transition-state theory on rev-vdW-DF2//r2SCAN+rVV10 run on TiN(100) (clean surface), MoCl5 adsorbed on a full inhibitor layer of phenylphosphonic acid (bound by PhPO3H2 → PC6H6O3* + ½ H2; 4.5 per nm²), cell footprint 1.78 nm² (remark: not checked against measurements; each molecule is taken to wait as the bound ion; the adsorbed precursor is ionized, so this holds only at about one per cell; with estimated vibrations) finished: Arrhenius activation energy for molecular desorption (400 °C) = 1.35 eV, decadic logarithm of the molecular desorption rate constant in s⁻¹ at 250 °C = 3.8, decadic logarithm of the molecular desorption rate constant in s⁻¹ at 400 °C = 6.8, decadic logarithm of the molecular desorption rate constant in s⁻¹ at 550 °C = 8.6
transition-state theory on rev-vdW-DF2//r2SCAN+rVV10 run on OH-terminated amorphous SiO2 (4.1 OH nm⁻²), H2O adsorbed on a full inhibitor layer of octylphosphonic acid (bound by OctPO3H2 + OH* → PC8H18O3* + H2O; 4.1 per nm²), cell footprint 1.45 nm² (remark: r2SCAN+rVV10 missed its lab check on layers' densities and losses; one patch of a glass that a learned potential made; the reference surface relaxed to a lower form; the slab has a lower form) finished: Arrhenius activation energy for molecular desorption (250 °C) = 0.77 eV, decadic logarithm of the molecular desorption rate constant in s⁻¹ at 150 °C = 8.2, decadic logarithm of the molecular desorption rate constant in s⁻¹ at 250 °C = 10.0, decadic logarithm of the molecular desorption rate constant in s⁻¹ at 350 °C = 11.2, decadic logarithm of the molecular desorption rate constant in s⁻¹ at 450 °C = 12.0
transition-state theory on ωB97M-V//r2SCAN+rVV10 run on amorphous HfO2 surface of 6.7 OH/nm² carrying the O-MoOF3* product of the MoOF4 step O-H* + MoOF4 → O-MoOF3* + HF, H2 adsorbed, 1.19 nm² supercell, gas pressure 10 Pa (remark: not checked against measurements; one patch of a glass that a learned potential made; the precursor's own reaction is doubtful) finished: log10 of the equilibrium site occupancy (fraction of sites) by the intact molecule at 250 °C, neglecting reactions = -7.8
transition-state theory on rev-vdW-DF2//r2SCAN+rVV10 run on clean (110) surface of tungsten, H2 adsorbed on a full inhibitor layer of C6H6 (bound by C6H6 → C6H5* + ½ H2; 2.7 per nm²), cell footprint 1.48 nm² (remark: r2SCAN+rVV10 missed its lab check on layers' densities and losses) finished: decadic logarithm of the molecular desorption rate constant in s⁻¹ at 450 °C = 13.1
transition-state theory on rev-vdW-DF2//r2SCAN+rVV10 run on clean (111) surface of copper, reaction Ru(tmm)(CO)3 → Ru(tmm)(CO)2* + CO* (Ru(tmm)(CO)3 = tricarbonyl(trimethylenemethane)ruthenium) at a full inhibitor layer of butyltrihydroxysilane (bound by Si(nBu)(OH)3 → SiC4H11O3* + ½ H2; 5.4 per nm²), less one molecule per cell,, 1.48 nm² supercell, gas pressure 10 Pa (remark: not checked against measurements; a lower path may exist; a surface atom is drawn up, over an unknown barrier; from a constrained structure, not a true saddle; the inhibitors move aside, over an unknown barrier; the reference layer relaxed to a lower form; with estimated vibrations) finished: decadic logarithm of the rate coefficient in s⁻¹ for reaction out of the adsorbed state at 250 °C = -27.8
optB88-vdW//r2SCAN+rVV10 run on Ru(0001), with a full layer of H in fcc hollows, bis(cyclopentadienyl)ruthenium adsorbed, 1.01 nm² cell (remark: not checked against measurements) finished: E_ads of the molecule (negative = bound) = -0.67 eV